Relaxed structures from a DFT study of interstitial Ar in BiSbTe3 (P2/m)

They can include metastable forms and reference structures, such as a clean host or a free molecule. Learned potentials proposed many of the starting structures, and made any amorphous part.

A periodic cell (ArBi10Sb10Te30), relaxed in r2SCAN+rVV10:
51
Lattice="-7.5259 8.6777 0.0044 5.0161 4.3389 10.3884 2.5098 8.6777 -10.3928" pbc="T T T"
Sb 1.228 10.895 -8.453
Bi -2.504 12.971 -8.388
Te -3.95 15.034 -6.783
Te 0.125 8.654 -6.721
Te 0.076 13.039 -6.704
Ar -2.498 17.356 -5.202
Te -1.214 6.484 -3.776
Te -1.246 10.837 -3.766
Te -5.084 13.046 -3.674
Te 2.439 12.996 -3.699
Te 2.259 8.688 -3.568
Te -1.113 15.004 -3.593
Bi -2.489 8.647 -2.053
Sb 1.189 6.476 -1.964
Sb -6.279 10.836 -2.009
Sb 1.188 10.854 -1.964
Bi -2.504 12.949 -1.97
Bi 5.016 13.066 -2.012
Sb 1.286 15.14 -1.951
Bi -2.479 17.364 -1.918
Te 3.709 10.86 -0.073
Te 0.006 0.017 0.017
Te -0.01 4.273 -0.047
Te 3.789 6.566 -0.032
Te 0.004 8.674 -0.01
Te -3.783 10.784 0.02
Te 0.02 13.078 0.028
Te 3.763 15.188 -0.009
Te 0 17.336 -0.026
Te -3.705 6.497 0.062
Sb -1.18 6.496 1.944
Bi -5.045 8.67 1.913
Sb 6.231 10.815 1.922
Sb -1.179 10.876 1.948
Bi 2.511 4.402 1.96
Bi 2.496 8.706 2.039
Sb -1.241 15.192 1.997
Bi 2.518 13.048 2.062
Te -2.244 8.663 3.548
Te 1.117 2.349 3.586
Te 5.083 8.675 3.677
Te -2.432 12.979 3.668
Te 1.253 6.517 3.753
Te 1.222 10.868 3.762
Te 1.211 15.178 3.772
Te 3.808 6.517 6.602
Te -0.121 8.703 6.707
Te -0.063 13.014 6.695
Te -3.577 11.001 6.786
Bi 2.502 8.648 8.314
Sb -1.209 10.88 8.454

A periodic cell (ArBi10Sb10Te30, charge +2), relaxed in r2SCAN+rVV10 with forces of up to 0.12 eV/Å left:
51
Lattice="-7.5259 8.6777 0.0044 5.0161 4.3389 10.3884 2.5098 8.6777 -10.3928" pbc="T T T"
Te -4.95 17.288 -10.369
Sb 1.331 10.693 -8.455
Bi -2.562 12.996 -8.364
Te 0.082 8.644 -6.735
Te 3.716 10.823 -6.613
Te 0.057 12.629 -6.631
Te -4.132 14.975 -6.561
Te -0.484 16.451 -5.905
Te -1.202 6.556 -3.831
Te -1.309 10.798 -3.802
Te -5.191 12.931 -3.8
Te 2.511 13.182 -3.786
Te 2.43 8.733 -3.736
Te -1.171 15.167 -3.658
Sb -6.332 10.772 -2.15
Sb 1.205 10.868 -2.088
Bi -2.752 12.793 -2.051
Bi 5.063 13.047 -2.124
Sb 1.531 15.362 -2.134
Sb 1.246 6.61 -2.034
Bi -2.533 8.62 -2.047
Bi -2.512 17.502 -1.998
Te 0.109 8.736 -0.314
Te -3.873 10.891 -0.147
Te 3.675 10.906 -0.087
Te 0.076 13.329 -0.149
Te -3.793 6.478 -0.038
Te 3.745 6.529 -0.024
Te 3.847 15.252 -0.034
Te 0.022 17.429 -0.044
Te -0.024 4.37 0.06
Sb -0.931 11.636 1.803
Bi 2.374 8.671 1.877
Sb 6.146 10.817 1.871
Bi 2.529 4.344 1.98
Ar -2.121 8.997 2.003
Bi 2.571 13.173 1.978
Sb -1.272 15.449 1.974
Sb -1.327 5.99 2.142
Bi -5.283 8.412 2.359
Te 4.927 8.743 3.638
Te 1.211 10.97 3.645
Te 1.166 6.481 3.676
Te -2.386 13.238 3.672
Te 1.19 15.202 3.736
Te 3.776 6.543 6.524
Te 0.015 8.817 6.55
Te -3.718 10.888 6.579
Te -0.109 13.036 6.611
Bi 2.578 8.767 8.31
Sb -1.209 10.864 8.356

A periodic cell (ArBi10Sb10Te30), relaxed in r2SCAN+rVV10 with forces of up to 0.12 eV/Å left:
51
Lattice="-7.5259 8.6777 0.0044 5.0161 4.3389 10.3884 2.5098 8.6777 -10.3928" pbc="T T T"
Sb 1.263 10.923 -8.537
Bi -2.515 13.095 -8.529
Te 0.116 8.716 -6.838
Te 0.108 13.088 -6.845
Te 3.678 10.886 -6.73
Te -3.762 15.197 -6.716
Te -1.402 6.609 -3.937
Te 2.456 8.595 -3.882
Te -1.191 15.197 -3.889
Te -1.034 10.894 -3.846
Te -5.089 13.025 -3.778
Te 2.463 13.078 -3.824
Te -1.322 19.459 -3.798
Sb 1.185 6.584 -2.138
Bi -2.387 8.767 -2.135
Sb 1.312 10.892 -2.088
Bi -2.431 13.013 -2.128
Bi 5.001 12.984 -2.09
Sb 1.252 15.198 -2.118
Bi -2.579 17.255 -2.147
Sb -6.282 10.894 -1.877
Te 3.471 6.486 -0.276
Te 0.121 12.91 -0.285
Te 0.037 8.711 -0.161
Te 0.063 17.474 -0.227
Te -0.033 4.385 -0.099
Te -3.747 6.589 -0.127
Te -3.753 10.903 -0.068
Te 3.863 10.86 -0.085
Te 3.756 15.218 -0.118
Ar -1.336 15.146 1.581
Sb -1.185 10.893 1.843
Bi 2.504 4.375 1.933
Sb -1.229 6.546 1.864
Sb 6.31 10.896 1.947
Bi 2.557 13.037 1.872
Bi -5.048 8.747 1.962
Bi 2.54 8.699 1.959
Te -2.379 8.715 3.517
Te 1.175 10.874 3.614
Te 1.246 6.561 3.665
Te 4.979 9.015 3.735
Te 1.615 15.212 3.736
Te -2.6 12.583 3.776
Sb -1.169 15.078 4.722
Te 3.838 6.55 6.597
Te -0.129 8.727 6.583
Te -0.062 13.151 6.68
Bi 2.468 8.816 8.27
Sb -1.374 10.736 8.352
Te -2.496 13.067 10.303

A periodic cell (ArBi10Sb10Te30), relaxed in r2SCAN+rVV10 with forces of up to 0.10 eV/Å left:
51
Lattice="-7.5259 8.6777 0.0044 5.0161 4.3389 10.3884 2.5098 8.6777 -10.3928" pbc="T T T"
Sb 1.219 10.877 -8.531
Bi -2.552 13.049 -8.397
Te 0.033 8.646 -6.76
Te 0.093 13.036 -6.765
Te -3.821 15.209 -6.711
Te 3.448 10.512 -6.564
Te -1.202 6.427 -3.887
Te -1.194 10.843 -3.85
Te -5.104 12.985 -3.751
Te -1.274 15.2 -3.844
Te 2.31 8.568 -3.715
Te 2.444 13.053 -3.681
Sb 1.157 6.395 -2.11
Bi -2.486 8.687 -2.09
Bi -2.49 13.008 -2.104
Sb 1.162 15.307 -2.057
Sb -6.2 10.83 -1.965
Sb 1.199 10.76 -2.029
Bi -2.62 17.256 -2.035
Bi 4.992 13.023 -1.866
Te -0.248 4.279 -0.173
Te -3.689 10.75 -0.173
Te -3.773 6.518 -0.097
Te 0.065 8.664 -0.093
Te 3.741 10.839 -0.051
Te -0.01 12.992 -0.086
Te -3.702 15.244 -0.144
Te 3.665 15.222 -0.074
Te -0.003 17.395 -0.107
Te 0.001 0.028 -0.003
Ar 2.407 4.324 1.707
Sb -1.195 10.829 1.849
Sb -1.256 15.224 1.822
Sb -1.274 6.497 1.962
Bi 2.515 8.645 2.01
Bi -5.011 8.756 1.979
Sb 6.252 10.886 1.974
Bi 2.47 13.051 1.974
Te 5.122 8.611 3.616
Te -2.472 8.674 3.606
Te -2.144 13.008 3.599
Te 1.214 10.842 3.662
Te 1.21 15.223 3.681
Te 0.996 6.819 3.858
Bi 2.537 4.284 4.788
Te 3.85 6.498 6.637
Te -0.25 8.784 6.631
Te -0.016 13.044 6.645
Te -3.705 10.894 6.686
Bi 2.457 8.705 8.267
Sb -1.182 10.927 8.362

A periodic cell (ArBi20Sb20Te60), relaxed in r2SCAN+rVV10:
101
Lattice="10.0357 4.3389 -10.3972 -2.5098 13.0166 10.3928 12.5419 4.3389 10.384" pbc="T T T"
Te 10.041 4.354 -10.364
Te 7.593 4.349 -6.681
Te 11.21 6.498 -6.618
Te 13.868 6.535 -3.759
Te 9.975 4.346 -3.701
Te 6.34 6.5 -3.747
Te 9.991 8.692 -3.679
Bi 5.011 4.322 -2.055
Sb 8.778 6.512 -2.004
Bi 12.575 8.71 -2.042
Sb 16.256 6.552 -1.937
Sb 8.838 10.818 -1.903
Te 3.69 2.151 -0.066
Te 7.503 4.357 -0.049
Te 3.73 6.455 0.027
Te 11.321 6.563 -0.032
Te 7.548 8.661 0.043
Te 15.046 8.729 0.044
Te 7.538 13.022 0.031
Te 11.362 10.868 0.06
Bi 10.019 4.408 1.94
Sb 13.76 15.152 1.909
Bi 2.475 4.309 2.036
Sb 6.272 6.508 2
Sb 13.806 6.521 2.006
Bi 2.489 8.647 2.045
Bi 10.04 8.697 2.049
Sb 6.287 10.845 2.015
Sb 13.823 10.851 2.012
Sb 21.32 10.856 2.011
Bi 17.544 12.963 1.974
Sb 6.294 15.2 2.021
Bi 10.033 17.351 2.048
Bi 17.534 8.693 2.063
Bi 10.051 13.018 2.069
Te 16.132 15.06 3.564
Te 12.651 17.37 3.649
Te 5.059 4.326 3.674
Te 8.711 6.521 3.742
Te 5.076 8.674 3.698
Te 12.619 8.696 3.717
Te 5.084 13.02 3.705
Te 12.614 13.044 3.706
Te 20.12 13.041 3.679
Te 1.183 6.484 3.753
Te 16.235 6.508 3.771
Te 8.717 10.858 3.778
Te 16.262 10.852 3.788
Te 8.722 15.196 3.78
Te 3.839 6.521 6.614
Te 11.33 6.506 6.592
Te 3.819 10.839 6.608
Te 11.358 10.851 6.609
Te 3.824 15.177 6.609
Te 11.353 15.194 6.637
Te 7.471 4.32 6.7
Te -0.11 8.666 6.739
Te 7.458 8.671 6.676
Te 14.974 8.663 6.662
Te 7.458 13.014 6.682
Te 15.001 13.038 6.733
Te 18.997 15.047 6.846
Te 14.842 17.371 6.878
Bi 2.507 8.686 8.34
Bi 10.058 8.666 8.317
Bi 2.49 13.018 8.318
Bi 10.041 13.016 8.337
Bi 10.053 17.388 8.342
Bi 10.047 4.396 8.406
Sb 6.271 6.503 8.369
Sb 13.77 6.508 8.365
Sb 6.247 10.836 8.367
Sb 13.787 10.836 8.373
Bi 17.573 12.951 8.44
Sb 6.253 15.19 8.372
Sb -1.22 10.884 8.479
Sb 13.737 15.182 8.45
Bi 17.596 17.368 8.515
Te 12.547 8.628 10.335
Te 8.778 6.51 10.389
Te 5.01 8.666 10.359
Te 1.252 10.849 10.392
Te 8.772 10.834 10.369
Te 5.002 13.013 10.356
Te 12.542 12.966 10.379
Te 8.781 15.192 10.364
Te 16.302 15.183 10.409
Te 12.542 17.41 10.391
Te 16.31 19.541 10.404
Sb 11.337 10.807 12.315
Bi 7.486 13.007 12.257
Sb 3.703 15.219 12.29
Sb 11.345 15.194 12.32
Bi 15.042 17.36 12.435
Te 10.242 13.004 13.893
Te 6.085 15.328 13.927
Te 10.082 17.336 14.039
Te 13.729 15.182 14.134
Ar 7.525 13.018 15.584
Te 12.469 17.33 17.064
Te 8.95 15.316 17.208

A periodic cell (ArBi10Sb10Te30), relaxed in r2SCAN+rVV10:
51
Lattice="-7.5259 8.6777 0.0044 5.0161 4.3389 10.3884 2.5098 8.6777 -10.3928" pbc="T T T"
Sb 1.3 10.878 -8.357
Bi -2.537 13.047 -8.354
Te 0.105 8.696 -6.694
Te 0.097 12.97 -6.705
Te 3.744 10.845 -6.607
Te -3.838 15.197 -6.618
Te -1.233 6.504 -3.793
Te -1.174 10.838 -3.783
Te 2.398 8.654 -3.701
Te 2.387 13.026 -3.667
Te -5.113 13.061 -3.696
Te -1.19 15.19 -3.732
Te -1.458 19.524 -3.619
Sb 1.207 6.468 -2.042
Bi -2.483 8.695 -2.022
Sb 1.231 10.816 -2.013
Sb -6.273 10.906 -1.953
Bi -2.48 12.986 -2.044
Bi 4.969 13.051 -1.976
Bi -2.578 17.297 -1.985
Sb 1.235 15.118 -1.93
Te 0.04 17.462 -0.056
Te 0.003 4.33 -0.005
Te -3.798 6.509 -0.046
Te -3.728 10.844 0.035
Te 3.761 10.844 -0.004
Te -0.041 12.911 0.046
Te -3.787 15.1 -0.035
Te 3.784 15.268 0.031
Te -0.002 8.678 0.063
Sb -1.253 6.44 1.94
Sb -1.199 10.827 1.855
Sb -1.234 15.254 1.921
Bi 2.459 4.37 2.024
Bi 2.551 8.641 1.968
Bi -5.043 8.659 2.013
Sb 6.293 10.88 2.001
Bi 2.575 13.07 1.98
Te -2.46 13.253 3.536
Te -2.515 8.437 3.588
Te 5.138 8.667 3.649
Te 1.448 10.845 3.616
Te 1.166 6.534 3.735
Te 1.192 15.183 3.72
Ar -1.266 10.837 5.186
Te 3.85 6.475 6.64
Te -0.047 8.44 6.845
Te 0.003 13.243 6.786
Bi 2.56 8.64 8.359
Sb -1.311 10.863 8.521
Te -2.506 13.014 10.316

A periodic cell (ArBi10Sb10Te30), relaxed in r2SCAN+rVV10 with forces of up to 0.11 eV/Å left:
51
Lattice="-7.5259 8.6777 0.0044 5.0161 4.3389 10.3884 2.5098 8.6777 -10.3928" pbc="T T T"
Bi -2.444 13.11 -8.489
Sb 1.277 10.916 -8.419
Te 0.118 8.713 -6.776
Te 0.098 13.083 -6.753
Te 3.69 10.881 -6.658
Te -3.834 15.202 -6.719
Te -1.174 6.552 -3.774
Te -1.255 10.915 -3.832
Te 2.396 13.05 -3.758
Te -1.181 15.208 -3.819
Te 2.39 8.775 -3.722
Te -5.037 13.362 -3.587
Bi -2.497 8.709 -2.084
Sb 1.19 10.872 -2.084
Bi 4.955 12.996 -2.064
Sb 1.234 15.197 -2.051
Bi -2.484 17.358 -2.09
Bi -2.493 13.093 -2.045
Sb 1.222 6.66 -1.947
Sb -6.349 10.905 -1.883
Te 0.024 0.132 -0.098
Te 0.003 4.381 -0.102
Te 3.741 10.804 -0.112
Te -3.811 10.904 -0.055
Te 3.775 15.215 -0.072
Te -3.737 6.634 -0.039
Te 3.789 6.559 0.022
Te -0.052 8.788 -0.026
Te -0.025 13.065 0.047
Te -0.062 17.284 0.01
Sb -1.219 15.196 1.84
Sb -1.276 10.865 1.94
Sb 6.273 10.927 1.891
Bi 2.566 13.01 1.901
Bi 2.473 4.374 1.991
Sb -1.227 6.601 2
Bi -5.054 8.738 1.983
Bi 2.426 8.775 1.973
Te 5.023 8.94 3.506
Te 1.491 15.22 3.543
Te -2.534 12.89 3.598
Te 1.214 6.573 3.742
Te -2.435 8.672 3.659
Te 1.155 10.941 3.706
Ar -1.133 15.287 5.188
Te -3.708 10.863 6.612
Te 3.599 6.55 6.7
Te -0.122 8.718 6.689
Te -0.091 12.796 6.808
Bi 2.479 8.746 8.355
Sb -1.288 10.797 8.433

A periodic cell (ArBi10Sb10Te30), relaxed in HSE06:
51
Lattice="-7.5259 8.6777 0.0044 5.0161 4.3389 10.3884 2.5098 8.6777 -10.3928" pbc="T T T"
Sb 1.227 10.905 -8.461
Bi -2.497 12.969 -8.398
Te 0.126 8.652 -6.755
Te -3.946 15.034 -6.834
Te 0.082 13.036 -6.739
Ar -2.5 17.356 -5.201
Te -1.21 6.482 -3.742
Te -1.243 10.835 -3.731
Te 2.435 12.998 -3.665
Te -5.093 13.04 -3.647
Te -1.112 14.998 -3.555
Te 2.25 8.684 -3.529
Sb 1.186 6.471 -1.97
Bi -2.493 8.647 -2.044
Sb -6.276 10.84 -1.997
Sb 1.19 10.846 -1.961
Bi -2.501 12.946 -1.968
Bi 5.011 13.065 -2.003
Sb 1.286 15.128 -1.943
Bi -2.477 17.359 -1.886
Te 3.71 10.849 -0.085
Te 0.011 0.019 0.021
Te -0.011 4.27 -0.041
Te 0.004 8.676 -0.009
Te -3.787 10.78 0.026
Te 0.018 13.083 0.026
Te -3.733 15.248 -0.035
Te 3.765 15.188 -0.007
Te -0.006 17.334 -0.03
Te -3.704 6.504 0.072
Sb -1.183 6.508 1.944
Bi -5.044 8.674 1.879
Sb 6.228 10.815 1.926
Bi 2.507 4.404 1.956
Bi 2.5 8.705 2.031
Sb -1.179 10.881 1.955
Sb -1.244 15.191 1.987
Bi 2.52 13.052 2.052
Te 1.115 2.354 3.543
Te -2.24 8.67 3.514
Te -2.426 12.986 3.636
Te 1.249 6.518 3.716
Te 5.089 8.674 3.652
Te 1.218 10.871 3.728
Te 1.207 15.174 3.733
Te 3.813 6.518 6.643
Te -0.121 8.703 6.743
Te -0.067 13.016 6.724
Te -3.575 11.001 6.829
Bi 2.502 8.643 8.323
Sb -1.206 10.879 8.45

A periodic cell (ArBi10Sb10Te30, charge +2), relaxed in HSE06:
51
Lattice="-7.5259 8.6777 0.0044 5.0161 4.3389 10.3884 2.5098 8.6777 -10.3928" pbc="T T T"
Te -4.943 17.282 -10.36
Sb 1.319 10.691 -8.449
Bi -2.56 12.994 -8.38
Bi -2.803 17.08 -8.018
Te 0.08 8.647 -6.756
Te 0.064 12.634 -6.664
Te 3.682 10.822 -6.643
Te -4.154 14.957 -6.59
Te -0.516 16.428 -5.903
Te -1.201 6.551 -3.8
Te -1.309 10.794 -3.778
Te -5.188 12.912 -3.794
Te 2.528 13.19 -3.77
Te 2.414 8.733 -3.707
Te -1.156 15.192 -3.619
Sb -6.317 10.77 -2.163
Sb 1.548 15.358 -2.159
Bi -2.539 8.618 -2.059
Sb 1.199 10.849 -2.084
Bi -2.762 12.779 -2.056
Bi 5.064 13.047 -2.121
Sb 1.245 6.613 -2.03
Bi -2.513 17.513 -1.997
Te 0.117 8.728 -0.318
Te -3.862 10.906 -0.155
Te -3.801 6.478 -0.055
Te 3.671 10.895 -0.082
Te 0.082 13.331 -0.143
Te 3.74 6.533 -0.021
Te 3.831 15.257 -0.034
Te 0.015 17.43 -0.038
Te -0.027 4.377 0.066
Sb -0.934 11.648 1.808
Bi 2.398 8.672 1.88
Sb 6.147 10.821 1.868
Bi 2.545 4.349 1.969
Ar -2.132 8.994 2.021
Bi 2.568 13.184 1.968
Sb -1.266 15.454 1.967
Sb -1.295 5.975 2.128
Te 4.958 8.744 3.63
Te 1.224 11.001 3.616
Te 1.177 6.451 3.658
Te -2.373 13.269 3.656
Te 1.18 15.212 3.713
Te 3.79 6.539 6.546
Te 0.01 8.821 6.573
Te -3.722 10.884 6.615
Te -0.12 13.034 6.627
Bi 2.565 8.764 8.31
Sb -1.207 10.865 8.367

A periodic cell (ArBi10Sb10Te30), relaxed in DD-RSH-CAM with forces of up to 0.12 eV/Å left:
51
Lattice="-7.5259 8.6777 0.0044 5.0161 4.3389 10.3884 2.5098 8.6777 -10.3928" pbc="T T T"
Sb 1.223 10.898 -8.456
Bi -2.497 12.963 -8.392
Te -3.934 15.027 -6.831
Te 0.124 8.65 -6.739
Te 0.077 13.031 -6.723
Ar -2.499 17.355 -5.202
Te -1.217 6.48 -3.768
Te -1.252 10.838 -3.754
Te -5.091 13.042 -3.666
Te 2.438 13.004 -3.682
Te -1.115 14.992 -3.563
Te 2.255 8.689 -3.532
Bi -2.494 8.647 -2.057
Sb 1.186 6.469 -1.971
Sb -6.278 10.839 -2.007
Sb 1.187 10.856 -1.968
Bi -2.509 12.942 -1.972
Bi 5.01 13.074 -2.007
Sb 1.29 15.136 -1.948
Bi -2.475 17.357 -1.903
Te 3.709 10.852 -0.081
Te 0.006 0.02 0.018
Te -0.012 4.273 -0.041
Te 0.003 8.676 -0.009
Te -3.786 10.784 0.027
Te 0.02 13.078 0.026
Te -3.734 15.245 -0.035
Te 3.764 15.192 -0.004
Te 0 17.334 -0.026
Te -3.703 6.499 0.068
Bi -5.045 8.675 1.896
Sb 6.227 10.812 1.924
Bi 2.514 4.409 1.96
Sb -1.181 6.497 1.951
Bi 2.501 8.705 2.043
Sb -1.178 10.883 1.956
Sb -1.242 15.193 1.997
Bi 2.521 13.052 2.063
Te -2.246 8.664 3.515
Te 1.116 2.359 3.551
Te 1.258 6.514 3.737
Te 5.086 8.67 3.673
Te -2.427 12.983 3.652
Te 1.226 10.874 3.753
Te 1.212 15.176 3.763
Te 3.806 6.519 6.617
Te -0.118 8.704 6.727
Te -0.065 13.02 6.704
Te -3.584 11.006 6.824
Bi 2.502 8.643 8.312
Sb -1.204 10.88 8.453

A periodic cell (ArBi10Sb10Te30, charge +2), relaxed in DD-RSH-CAM:
51
Lattice="-7.5259 8.6777 0.0044 5.0161 4.3389 10.3884 2.5098 8.6777 -10.3928" pbc="T T T"
Te -4.945 17.285 -10.364
Sb 1.324 10.699 -8.447
Bi -2.556 12.995 -8.362
Bi -2.794 17.079 -8.01
Te 0.087 8.646 -6.735
Te 3.694 10.824 -6.614
Te 0.063 12.629 -6.633
Te -4.149 14.953 -6.561
Te -0.493 16.447 -5.9
Te -1.204 6.55 -3.831
Te -1.314 10.799 -3.805
Te -5.194 12.923 -3.813
Te 2.517 13.185 -3.791
Te 2.413 8.735 -3.726
Te -1.163 15.182 -3.643
Sb -6.325 10.77 -2.166
Sb 1.541 15.36 -2.152
Bi -2.538 8.616 -2.069
Sb 1.2 10.862 -2.092
Bi -2.758 12.788 -2.063
Bi 5.063 13.045 -2.132
Sb 1.245 6.606 -2.037
Bi -2.516 17.508 -2.004
Te 0.115 8.73 -0.318
Te -3.87 10.899 -0.155
Te -3.8 6.478 -0.053
Te 3.673 10.902 -0.082
Te 0.082 13.335 -0.15
Te 3.744 6.532 -0.022
Te 3.838 15.253 -0.034
Te 0.019 17.43 -0.04
Te -0.023 4.37 0.059
Sb -0.931 11.647 1.819
Bi 2.394 8.671 1.892
Sb 6.148 10.818 1.874
Bi 2.541 4.348 1.983
Ar -2.131 8.995 2.007
Bi 2.568 13.182 1.981
Sb -1.263 15.448 1.975
Sb -1.308 5.981 2.14
Te 1.227 10.989 3.648
Te 1.176 6.457 3.685
Te 4.953 8.742 3.65
Te -2.376 13.264 3.684
Te 1.185 15.208 3.745
Te 3.785 6.541 6.514
Te 0.006 8.821 6.549
Te -3.725 10.881 6.584
Te -0.119 13.036 6.6
Bi 2.565 8.763 8.299
Sb -1.208 10.865 8.353
